Calculated properties

Formula; Symmetry; Method; Lowest optical phonon frequency at Γ (imaginary shown as negative) [cm⁻¹]
Br6CrNa3; No. 163; r2SCAN meta-GGA; 26.89